Calculated properties

Crystal; Space group; Case; Theory; Remark; Photon energy at which the absorption coefficient reaches 1 μm⁻¹ [eV]
BiScS3; Pnma; gap: own, wavelength: 589, thickness: 500; r2SCAN with independent particles and r2SCANh's gap, where absorption reaches 1 per μm; by direct transitions alone, 0.38 eV above the indirect gap; 2.83
cubic BAs; F-43m; -; an independent-particle absorption spectrum (r2SCAN, shifted to G0W0's gap); by direct transitions alone, 2.24 eV above the indirect gap; 4.30
Ga4As4H4IBr3; Pm; -; r2SCAN+rVV10 with independent particles and HSE06's gap, where absorption reaches 1 per μm; 0.31 eV above the gap; 1.86
La3TiO6; Cmc21; -; r2SCAN+U with independent particles and r2SCAN+U's gap, where absorption reaches 1 per μm; -; 1.10
Rb2Te2; Pbam; -; r2SCAN+rVV10 with independent particles and HSE06's gap, where absorption reaches 1 per μm; by direct transitions alone, 0.57 eV above the indirect gap; 1.74
Li12B2P3O4(PO4)3; P21; -; r2SCAN with independent particles and HSE06's gap, where absorption reaches 1 per μm; by direct transitions alone, 0.66 eV above the indirect gap; 2.60
InWO4; C2/m; -; r2SCAN with independent particles and G0W0's gap, where absorption reaches 1 per μm; by direct transitions alone, 0.36 eV above the indirect gap; 2.46
ThSiO4; I41/a; gap: HSE06, wavelength: 589, thickness: 500; r2SCAN with independent particles and HSE06's gap, where absorption reaches 1 per μm; by direct transitions alone, 0.10 eV above the indirect gap; 6.86
SiP4Se2; P-1; -; r2SCAN with independent particles and HSE06's gap, where absorption reaches 1 per μm; -; 1.29
Ti2O3; Pbca; -; r2SCAN+U with independent particles and r2SCAN+U's gap, where absorption reaches 1 per μm; -; 1.26
SrLaZrTaO4N2; P21; gap: HSE06, wavelength: 775, thickness: 500; r2SCAN with independent particles and HSE06's gap, where absorption reaches 1 per μm; by direct transitions alone, 0.30 eV above the indirect gap; 3.45
LiAgMgGeTe4; I-4; gap: HSE06, wavelength: 248, thickness: 500; r2SCAN with independent particles and HSE06's gap, where absorption reaches 1 per μm; by direct transitions alone, 0.21 eV above the indirect gap; 1.78
YZr5O12; P1; -; r2SCAN with independent particles and HSE06's gap, where absorption reaches 1 per μm; by direct transitions alone, 0.09 eV above the indirect gap; 2.35
Na3Cu3SeS2; Cmcm; -; r2SCAN+rVV10 with independent particles and HSE06's gap, where absorption reaches 1 per μm; -; 1.49
Rb6NaYZr2As6; Ibam; -; an independent-particle absorption spectrum (r2SCAN, shifted to HSE06's gap); by direct transitions alone, 0.31 eV above the indirect gap; 1.76
FrH; Fm-3m; -; r2SCAN with independent particles and HSE06's gap, where absorption reaches 1 per μm; -; 2.81